Computed values

[the study of doping limits (r2SCAN+rVV10, against HSE06's band edges)] orthorhombic CsBaI3 [Pnma]: n-type doping limit below the conduction band minimum = 0.10 eV, lowest Fermi level attainable by p-type doping, referenced to the VBM = 0.74 eV, max(n-type doping limit below CBM, p-type doping limit above VBM) = 0.74 eV
[the study of doping limits (r2SCAN+rVV10, against HSE06's band edges)] Mg4Te3S [P-43m]: n-type doping limit below the conduction band minimum = -0.54 eV, lowest Fermi level attainable by p-type doping, referenced to the VBM = 0.57 eV, lower of the n-type and p-type doping limits = -0.54 eV
[the study of doping limits (r2SCAN+rVV10, against HSE06's band edges)] monoclinic Mg2CdTe3 [Cc]: n-type doping limit below the conduction band minimum = 0.20 eV, lowest Fermi level attainable by p-type doping, referenced to the VBM = 0.19 eV, lower of the n-type and p-type doping limits = 0.19 eV
[the study of doping limits (r2SCAN, against HSE06's band edges)] zinc-blende BePo [F-43m]: n-type doping limit below the conduction band minimum = 0.96 eV, lowest Fermi level attainable by p-type doping, referenced to the VBM = -0.86 eV
[the study of doping limits (r2SCAN+rVV10, against HSE06's band edges)] CuScSe2 [C2/m]: n-type doping limit below the conduction band minimum = 0.956 eV, lowest Fermi level attainable by p-type doping, referenced to the VBM = -0.15 eV
[the study of doping limits (r2SCAN, against HSE06's band edges)] Hg2CdSeS2 [Cmc21]: n-type doping limit below the conduction band minimum = -0.76 eV, lowest Fermi level attainable by p-type doping, referenced to the VBM = 0.16 eV, lower of the n-type and p-type doping limits = -0.76 eV
[the study of doping limits (r2SCAN, against HSE06's band edges)] tetragonal SrCu2GeS4 [I-42m]: n-type doping limit below the conduction band minimum = 1.39 eV
[the study of doping limits (r2SCAN+rVV10, against HSE06's band edges)] hexagonal CdBr2 [P63mc]: n-type doping limit below the conduction band minimum = 0.28 eV, lowest Fermi level attainable by p-type doping, referenced to the VBM = 0.51 eV
[the study of doping limits (r2SCAN+rVV10, against HSE06's band edges)] chalcopyrite CuInS2: n-type doping limit below the conduction band minimum = -0.201 eV, lowest Fermi level attainable by p-type doping, referenced to the VBM = -0.19 eV
[the study of doping limits (r2SCAN+rVV10, against HSE06's band edges)] tetragonal MgBeSn2P4 [I-4]: n-type doping limit below the conduction band minimum = 0.27 eV, lowest Fermi level attainable by p-type doping, referenced to the VBM = 0.60 eV
[the study of doping limits (r2SCAN, against HSE06's band edges)] hexagonal Zr2N2S [P63/mmc]: n-type doping limit below the conduction band minimum = -1.38 eV, lowest Fermi level attainable by p-type doping, referenced to the VBM = 0.10 eV
[the study of doping limits (r2SCAN+rVV10, against HSE06's band edges)] cubic In4As3P [P-43m]: n-type doping limit below the conduction band minimum = -1.13 eV, lowest Fermi level attainable by p-type doping, referenced to the VBM = -0.54 eV
[the study of doping limits (r2SCAN+rVV10, against HSE06's band edges)] cubic Cd7ZnTe8 [F-43m]: n-type doping limit below the conduction band minimum = -0.16 eV, lowest Fermi level attainable by p-type doping, referenced to the VBM = -0.25 eV
[the study of doping limits (r2SCAN, against HSE06's band edges)] monoclinic YAlSe3 [P21/c]: n-type doping limit below the conduction band minimum = 0.19 eV
[the study of doping limits (r2SCAN+rVV10, against HSE06's band edges)] rhombohedral Y2GeI2 [R-3m]: n-type doping limit below the conduction band minimum = -1.83 eV, lowest Fermi level attainable by p-type doping, referenced to the VBM = -0.17 eV
[the study of doping limits (r2SCAN, against HSE06's band edges)] Na2Sn2Ge2O7 [P-3]: n-type doping limit below the conduction band minimum = 0.08 eV